Crystal, Symmetry, Case, Functional, Result
cubic perovskite SrZrO3, -, -, hybrid DFT (HSE06), calculated band gap 4.91 eV
Ge3C2Si, "P6_3/mmc, #194", -, DFT (PBEsol), formation energy 0.84 eV/atom
LaCu3Pt2, P6/mmm, +1.6% uniaxial strain along [1-100], PET-OMat-S (machine-learned potential), volume 17.3 Å³/atom
LuYAl2O6, "Imm2, #44", -, DFT (PBE), volume 10.3 Å³/atom